Simulation summary

With HSE06 ΔSCF on r2SCAN+rVV10 geometries, we obtain for a surface Zr atom (bonded to 6 O, and to N of the adsorbate; 1.0 Å below the adsorbate-free surface's top heavy atom) beside the adsorbed product of the step O-H* + Zr(NEtMe)4 → O-Zr(NEtMe)3* + HNEtMe on ZrO2(001) (monoclinic, hydroxylated, bridging OH at 7.5 nm⁻²) (coverage 0.93 per nm²) (remark: its lab check passed, but had no case like this; its calibration, in a metal, may not carry over; the product may have lower forms; less sure for a transition metal in a compound) a BE(Zr 3d5/2) relative to E_vac of the surface prior to adsorption (single-line experimental calibration) of 186.62 eV.
With TASK on r2SCAN geometries, we obtain for MgZnO2 (Pmc21) with Nb on 12.5% of the Mg sites (2.6×10²¹ cm⁻³) (ordered alloy, periodic array of neutral dopants, at the undoped r2SCAN lattice, no spin-orbit coupling) (remark: the same calculation in HSE06 missed its lab check) a computed ΔE_g (undoped host, same electron density, jellium background) of -0.184 eV, an absorption-edge blueshift for the pristine host with as many added electrons and a uniform compensating background of 1.350 eV, an optical effective mass for the same electron doping modelled by a uniform neutralising background instead of dopants of 0.593 m_e and an unscreened Drude plasma energy with the dopants replaced by jellium at the same free-electron density of 2.48 eV.
Calculations on a Zn atom (bonded to 5 O at 1.99 to 2.22 Å) in amorphous In-Zn oxide (In:Zn = 1:2) (defect-free, quenched sample 3) with r2SCAN with semicore states (remark: such values missed their lab check; a learned potential made the glass; the sign means little, as η is near 1) yield a ⁶⁷Zn C_Q of -16.7 MHz.
Calculations on the wet-chemical step in which aqueous OH⁻ breaks the Si-Cl bond on post-halogen-etch silicon (modeled as the cluster Si(SiH3)3-Cl) (6 further explicit waters, etchant at 1 mol/L, direct path with no adduct) with ωB97M-V/C-PCM//B3LYP-D4 (remark: this method missed its lab check; rough, as its top isn't a saddle) yield a largest free energy barrier at 25 °C measured from the reactants or any preceding minimum of 32.0 kJ mol⁻¹ and a log10 k (Eyring, per bond, k in s⁻¹, 25 °C, 1 M etchant) of 7.2.
With rev-vdW-DF2//r2SCAN+rVV10, we obtain for the etch step (*O)Si(OH)3 + H2O(g) → *OH + Si(OH)4(g) (H2O breaking the last Si-O back bond; once the site has reacted with 2 H2O) on amorphous SiO2 surface bearing 1.4 free OH groups per square nanometer (at the Si that starts bonded to O at 1.61, O at 1.63, O at 1.63 and O at 1.63 Å, whose 1.63 Å bond breaks, 1.45 nm² cell) (remark: not checked against measurements; one patch of a glass that a learned potential made; one site of one small amorphous model; the reference surface relaxed to a lower form; the surface is metastable, as it has a lower form) a ΔE_ads prior to reaction (< 0 when bound) of -0.68 eV, a ΣE(isolated products) − ΣE(isolated reactants) of 0.89 eV, an E(adsorbed products) − E(separated reactants) of -0.19 eV and an E_des of the gaseous product of 1.08 eV.
With PBEsol ΔSCF on r2SCAN+rVV10 geometries, we obtain for an O atom (bonded to H and C, and to Hf of the surface; donating an H bond to F) of intact adsorbed MeOH on amorphous HfO2 with a surface fluorine density of 6.7 nm⁻² (coverage 0.84 per nm²) (remark: not checked against measurements; one small patch, and a learned potential made the glass; the surface is metastable, as it has a lower form; a bond of the surface opens) an O 1s core-level shift relative to O bonded to H and C in gas-phase methanol of 0.35 eV.
Calculations on the Nb_{i} defect in Ti2AlC in P63/mmc with r2SCAN (remark: not checked against measurements; it pushes an atom of Ti off its site) yield a dissolution energy of Nb, referenced to bulk Nb of 2.19 eV.
Calculations on the band of the skeletal bend at Al bonded to two Cl and two O (mixed with the Al-Cl stretch of Cl bonded to Al and In; Zn-O stretch of O bonded to Al and two Zn; one mode per cell) at the reacting site before the step O-AlCl2* + H2O → O-AlCl(OH)* + HCl (earlier: AlCl3 monomer binds at O-H and loses Cl as HCl) on OH-terminated amorphous InGaZnO4 (6.9 OH nm⁻²) (1.2 nm² cell) with r2SCAN+rVV10 (remark: one small patch, and a learned potential made the glass; less sure, as it couples to atoms that were held) yield a relative contribution of the named vibration to the band of 26 %.
With r2SCAN+rVV10, we obtain for a surface O atom (bonded to 3 Zn, and to Mo of the adsorbate; 0.1 Å above the adsorbate-free surface's top heavy atom) beside intact adsorbed MoO2Cl2 on bare w-ZnO(10-10) (coverage 0.75 per nm²) (remark: partly dissociated, with a bond stretched by over 18%; at best metastable, as a reacted form is lower) a shortest O–Zn bond of 2.07 Å, a d_max(O–Zn) of 2.15 Å and an oxygen–molybdenum bond distance to the adsorbate of 1.91 Å.
With r2SCAN, we obtain for a Si dangling bond (backed by three Si) with added O near the interface of HfSiO4 on Si(001) (0.6 Å into the Si from interface 2, the lower (001) face of Si against HfSiO4) (remark: one site in one model; shallow levels aren't counted; a lower structure may be missing; the passivant also bonds to other atoms; includes a wider rearrangement of the stack) a stable charge q for E_V ≤ E_F ≤ E_C of Si of -1 e.
Calculations on the reaction (Cp)* → CHCHCHCHCH* on Al-terminated Ni2Al3(10-11) with rev-vdW-DF2 yield a stretched C–C distance of the dissociating bond in the transition state of 2.15 Å, a ν‡ (magnitude of the imaginary frequency, fixed slab) of 406 cm^-1, a Q_ads^TS (Bader, net) of -2.40 e and a zero-point vibrational energy correction to the forward reaction barrier of -0.09 eV.
With harmonic transition-state theory on optB88-vdW//rev-vdW-DF2, we obtain for the reaction cyclo[CH2CH2CH2CHCH]* → cyclo[CH2CH2CHCHCH]* + H* on Mo/N-terminated β-Mo2N(001) (remark: the same calculation in rev-vdW-DF2 missed its lab check on barriers) a log10 k_f(200 °C) in s⁻¹ of 9.6, a log10 k_f(300 °C) in s⁻¹ of 10.1, a log10 k_f(400 °C) in s⁻¹ of 10.5, a log10 of the site-normalized backward rate constant in s⁻¹ at unit coverages, 300 °C of 6.3 and a log10 of the probability of reaction per surface impingement from the gas at 300 °C of 0.0.
With rev-vdW-DF2, we obtain for SiIN(CH3)2* → SiN(CH3)2* + I* on the Si-terminated Mo5Si3(110) surface a r(Si···I) of the scissile bond in the transition structure of 2.89 Å, a ν‡ (magnitude of the imaginary frequency, fixed slab) of 45 cm^-1, a Q_ads^TS (Bader, net) of -0.22 e and a zero-point vibrational energy correction to the forward reaction barrier of 0.00 eV.
Calculations on the Gd_{Al} defect in zinc-blende AlP with r2SCAN with HSE06 band edges (remark: a further charge may be stable) yield a most positive thermodynamically stable charge state of 1 e and a minimum stable charge q_min of 0.00 e.
Calculations on an O atom (bonded to 2 In, 1 Ga and 1 Zn; 2.84 Å from the defect) at interstitial H (charge +1; as a hydroxyl; nearest metals Ga at 2.4 Å, In at 2.6 Å, Ga at 2.7 Å, Ga at 3.1 Å and Ga at 3.2 Å) in amorphous 3:2:1 indium-gallium-zinc oxide with HSE06 on r2SCAN geometries (remark: such values missed their lab check; a learned potential made the glass; includes a lasting rearrangement of the glass) yield a ¹⁷O quadrupolar coupling constant C_Q of -2.63 MHz.
Calculations on a free-standing (101) film of 8 cation layers cut from polar orthorhombic (Pca21) Hf0.5Zr0.5O2 (polar axis c, Hf and Zr in alternate planes, with 1 × (O added as a peroxide) on each face per 37 Å² cell) with r2SCAN on r2SCAN+rVV10 geometries (remark: not checked against measurements; it may have no barrier to the lower form; only metastable) yield a vacuum level difference between the polar faces (positive minus negative) of -2.22 eV.
Calculations on a Si vacancy defect near the (001) Si/Si4O5N2 interface (7.7 Å into the Si from interface 1, at a site bonded to 4 Si) with HSE06 (remark: one site in one model; this method missed its lab check; includes rebonding) yield a vertical (Franck–Condon) transition level from charge state -1 to -2, above E_V of Si of 1.20 eV, an E_rel (q: -1 → -2, after the vertical transition) of 0.16 eV, a vertical (Franck–Condon) transition level from charge state -2 to -1, above E_V of Si of 0.77 eV, an E_rel (q: -2 → -1, after the vertical transition) of 0.27 eV and an offset ΔQ of the potential energy minima in the configuration coordinate diagram, -1/-2 of 4.4 amu^½ Å.
With r2SCAN ΔSCF on r2SCAN+rVV10 geometries, we obtain for a surface Ge atom (bonded to H and 2 Ge, and to Cl of the adsorbate; level with the adsorbate-free surface's top heavy atom; one of 2 alike) beside reacted Cl2 (split into 2 × Cl (on Ge)) on Ge(100)-(2×1), with one H on each dimer atom (coverage 0.78 per nm²) (remark: a 3p hole stands in for the 3d one; other products may be lower) a BE(Ge 3d5/2) relative to E_vac of the surface prior to adsorption (single-line experimental calibration) of 34.40 eV, a XPS chemical shift of Ge 3d5/2 from the substrate component of 0.74 eV, an initial-state contribution to the substrate-referenced germanium 3d5/2 binding-energy shift of 0.32 eV and a final-state contribution to the Ge 3d5/2 core-level shift relative to the substrate peak of 0.42 eV.
Calculations on the reaction Mo(CH2CHCH2)Cp(CO)2* → Mo(CH2CHCH2)Cp(CO)* + CO* on Mo(321) precovered with 10.8 O per nm² (1.67 nm² cell) with harmonic transition-state theory on rev-vdW-DF2 (remark: this method missed its lab check on clean surfaces' barriers; an adsorbed state may be short-lived; it may split as it lands; the barrier may be far too high, as the path may not begin at the reactant's lowest pose; the saddle has no imaginary mode on a rigid slab; may be too fast, as any rise to the separated fragments isn't counted) yield a log10 k_f(200 °C) in s⁻¹ of -2.9, a log10 k_f(300 °C) in s⁻¹ of -0.7 and a log10 k_f(400 °C) in s⁻¹ of 0.9.
With r2SCAN, we obtain for the Be_{Ga}-F_{i} associate in GaN (charge 0) (remark: such values missed their lab check) a defect-induced change in the 1s binding energy of one nitrogen atom 1.9 Å from the center of the defect (initial-state model, relative to the perfect crystal) of -0.56 eV, an initial-state chemical shift of the N 1s binding energy with respect to the defect-free host, averaged over 2 atoms located 2.1 Å from the center of the defect of -0.42 eV, a defect-induced change in the 1s binding energy of one nitrogen atom 2.2 Å from the center of the defect (initial-state model, relative to the perfect crystal) of 2.17 eV, a defect-induced change in the 1s binding energy of one nitrogen atom 3.0 Å from the center of the defect (initial-state model, relative to the perfect crystal) of 0.10 eV and a defect-induced change in the 1s binding energy of one nitrogen atom 3.4 Å from the center of the defect (initial-state model, relative to the perfect crystal) of 0.12 eV.
Calculations on an O atom (neighbours Zn at 1.93 Å (which has 4 O), Zn at 2.01 Å (3 O), Zn at 2.07 Å (4 O), In at 2.21 Å (6 O); 3.2 Å from the defect) at interstitial H (charge -1; as H on metal; nearest metals Zn at 1.7 Å, Zn at 1.9 Å, Zn at 2.5 Å, Zn at 2.8 Å and Zn at 3.1 Å) in amorphous 2:1:3 indium-gallium-zinc oxide with HSE06 ΔSCF on r2SCAN geometries (remark: not checked against measurements; a learned potential made the glass; usually not the lowest form at this charge; includes a lasting rearrangement of the glass; without the cell's charged background, about 0.2 eV higher per unit of positive charge) yield an O 1s chemical shift in binding energy, referenced to the average of all O sites in the defect-free film of -0.13 eV.
With r2SCAN, we obtain for As on Al's site in alpha-Al2O3 in R-3c (net spin 0 μB at charge +2 and 1 μB at charge +1) (remark: one charge is never the lowest (negative U); this method missed its lab check) a double donor level (+/2+) above E_v of 3.04 eV and a double donor level (+/2+) below E_c of 4.11 eV.
With r2SCAN+rVV10//rev-vdW-DF2, we obtain for Al(C2H5)3 adsorbed on Al-terminated θ-CuAl2(001) precovered with 8.2 Cl per nm² (1.46 nm² cell) (remark: a rough estimate, and no saddle) an energy barrier for the molecule to penetrate the adlayer, relative to the gas phase of 0.22 eV.
With TASK on r2SCAN geometries, we obtain for Mo_Ge-doped rutile-type GeO2 (P42/mnm) at 4.17% Ge-site occupancy (1.5×10^21 cm^-3) (periodic array of neutral dopants, at the undoped r2SCAN lattice, no spin-orbit coupling) (remark: not checked against measurements) a computed mean energy of the third-lowest majority-spin Mo d level in the gap (above the valence band edge) of 2.84 eV, a computed bottom of the third-lowest majority-spin Mo d level in the gap (above the valence band edge) of 2.82 eV, a computed top of the third-lowest majority-spin Mo d level in the gap (above the valence band edge) of 2.86 eV, a filling of the third-lowest majority-spin Mo d level in the gap of 0.0 % and a share on Mo of the third-lowest majority-spin Mo d level in the gap of 76 %.